* Rb2N3I(100) surface (space group #127), 15.5-Å-thick slab: GGA-PBEsol electron affinity χ 1.36 eV
* Sn3Ge7Si6 (space group R3m): HSE06 hybrid DFT calculated electronic gap between occupied and empty levels 0.086 eV
* VCo5 (space group #12): GGA-PBEsol (remark: doubtful) magnetic moment 0.78 μ_B/atom
* rocksalt yttrium monoselenide(001) surface (space group #225), 8.5-Å-thick slab: GGA-PBEsol DOS within ~0.2 eV of EF 0.395 states/eV per atom
* Cs2InBiI6 (space group R-3), (10-10) surface, 10.2 Å film: GGA-PBEsol electron affinity χ 4.10 eV
* CsRbS2 (space group #44), neutral vacant Cs site (VCs), cell size N_atoms = 32: r2SCAN meta-GGA average nearest-neighbor outward relaxation at the defect site 0.119 Å, maximum atomic displacement in the host lattice 0.273 Å
* ScZrTaO6(100) surface (space group #102), 9.6-Å-thick slab: HSE06 hybrid DFT electron affinity χ 3.56 eV
* Ga5NP4 (space group #44): r2SCAN meta-GGA calculated direct gap Eg,dir 0.677 eV
* SrSc2Te4 (space group #11), Y atom occupying a Sr lattice site (YSr), substitution level 1/4: HSE06 hybrid DFT calculated maximum bandgap in the neighbourhood of the Fermi energy 0.573 eV, calculated electronic gap between occupied and empty levels 0.000 eV
* CaNiIn4 (space group Cmcm), (110) surface, 4.2 Å film: r2SCAN meta-GGA average distance from each atom to its closest neighbor 2.662 Å, z_max − z_min of the slab's atomic positions 3.071 Å, closest atom–atom distance 2.527 Å
* Ta2WAl(110) surface (space group #123), 4.7-Å-thick slab: GGA-PBEsol electron work function 4.94 eV
* Ba4SbBiO (space group I4mm): GGA-PBEsol cell volume per atom 35.8 Å^3/atom
* Cs2PbCl2At2(100) surface (space group #139), 11.3-Å-thick slab: GGA-PBEsol electron affinity χ 2.79 eV
* Ta2MoOs (space group #225): PBEsol+DMFT maximum dynamically screened moment of a d shell in the paramagnetic state 0.000 μB, largest instantaneous d-electron local moment 1.658 μB, QP mass enhancement 1.027
* Ti3ZnN (space group #194), neutral interstitial H (H_i), cell size N_atoms = 30: r2SCAN+D3(BJ)-ATM DOS within ~0.4 eV of EF 0.404 states/eV per atom
* C11b Cr2Al, Ni atom occupying a Cr lattice site (NiCr), substitution level 1/18: PET-OMat-S (machine-learned potential) energy of substitution -0.13 eV